## TaNb4W5 in P4/mmm
BEEF-vdW results
density of electronic states g(E) within roughly 0.4 eV on either side of the Fermi level: 0.749 states/eV per atom

## Cd4SSe2Te in Amm2, In_Cd center (next to 2 S and 2 Se), 25% In-doped
hybrid DFT (HSE06) results
calculated occupied-unoccupied gap: 0.000 eV

## Sc2CrC2 in C2/m, Co substituting for Cr, 1 in 6
DFT (r2SCAN) results
ΔE_sub: -0.05 eV

## TiCoSi in P-62m, Hf substituting for Ti, 1 in 9
hybrid DFT (HSE06) results
remark: doubtful: the average over energy may be far from the value at the Fermi level itself, and can even change the other way
density of electronic states g(E) within roughly 0.4 eV on either side of the Fermi level: 0.331 states/eV per atom

## RaB2SnO6 in R-3, neutral B_i center, supercell size: 40 atoms
HLE16 results
remark: doubtful: the cell's symmetry or starting geometry may have kept it from a lower structure
calculated occupied-unoccupied gap: 0.000 eV

## In8Al2As8BiSb in Pm
PET-MAD-S 1.6+D3(BJ) (machine-learned potential) results
polycrystalline transverse sound velocity: 2.063 km/s
elastic-constant Debye temperature T_D: 225.1 K

## NiPt4Co4(110) surface in I4/mmm, film thickness 11.2 Å
DFT (PBEsol) results
magnetization M: 1.09 Bohr magnetons per atom

## Zn2Cd2S3Te in P3m1, Bi_Te center (next to 1 Cd and 3 Zn), 1 of 6 replaced
DFT (r2SCAN) results
unit-cell parameter a: 4.077 Å
lattice constant c: 27.34 Å
mean dopant–neighbour distance over the 4 closest atoms: 2.663 Å
ΔV/V (per-atom volumes): 0.011 %

## Mo3V(110) surface in Fm-3m, film thickness 6.5 Å
HISS results
remark: doubtful
density of electronic states g(E) within roughly 0.2 eV on either side of the Fermi level: 0.758 states/eV per atom

## AlRh2Mo(110) surface in P4/mmm, film thickness 4.0 Å
vdW-DF-cx results
remark: doubtful: it includes the strain energy of another functional's geometry
surface energy: 2.79 J/m²

## Sn4Rh(110) surface in Ccce, film thickness 11.1 Å
r2SCAN+SOC results
electron work function: 4.29 eV

## Ni8Sb in I4/mmm, neutral Va_Ni center (next to 10 Ni and 2 Sb), 27-atom host supercell, Ni-rich regime
hybrid DFT (HSE06) results
remark: doubtful: it includes the strain energy of another functional's geometry
E_f: 0.59 eV

## TiS3 in Cmcm, 2D slab, number of layers: 3
r2SCAN+D3(BJ) results
directional harmonic mean hole mass ⟨1/m_h*⟩⁻¹: 0.498 m_e

## SnAg2Pd3(001) surface in P2/m, film thickness 13.9 Å
DFT (r2SCAN) results
average nearest-neighbor distance: 2.752 Å
slab thickness between the outermost nuclei: 12.13 Å
min. internuclear distance: 2.709 Å

## Cu2LiKCl4 in I222
HISS results
calculated minimum direct energy gap: 5.310 eV

## MgBaAsH in P4/nmm, neutral Va_As center, 32-atom supercell, referenced to the pure elements
MACE-MPA-0 (machine-learned potential) results
E_f: 3.25 eV

## Fe4CaSb12 in Im-3, Pb_Sb center, 1 of 24 replaced
TM results
density of electronic states g(E) within roughly 0.4 eV on either side of the Fermi level: 0.596 states/eV per atom
near-E_F spin polarization: -56.00 %
total magnetic moment per cell: 4.758 μ_B
largest single-site spin moment (m_max): 0.806 μ_B

## Au5Pd4(100) surface in I4/mmm, film thickness 17.0 Å
DFT (PBEsol) results
surface energy: 1.73 J/m²

## Mo3Se4 in R-3, Ag substituting for Mo, 1 in 12
OFR2 results
calculated occupied-unoccupied gap: 0.000 eV

## AuPS2, sheet
DFT (r2SCAN) results
unit-cell parameter a: 3.228 Å
b-axis length: 5.526 Å
vertical height h between the lowest and highest atoms: 2.945 Å

## Al3ZnPt4(100) surface in I4/mmm, film thickness 10.0 Å
vdW-DF3-opt1 results
electron work function: 5.13 eV

## MoWAs2Br2 in P3m1, neutral Va_As center (next to 3 W), supercell size: 24 atoms
rev-vdW-DF2 results
remark: doubtful: the moment doesn't fit the electron count, so bands are partly filled on this k-mesh
total magnetic moment per cell: 0.593 μ_B
largest single-site spin moment (m_max): 0.132 μ_B

## Al12Mo in Im-3, Nb_Mo center, 1 of 4 replaced
PET-MAD-S 1.6 (machine-learned potential) results
ΔE_sub: 0.35 eV

## thortveitite-type Sc2Ge2O7(110) surface, film thickness 10.3 Å
hybrid DFT (HSE06) results
VBM depth below vacuum: 8.47 eV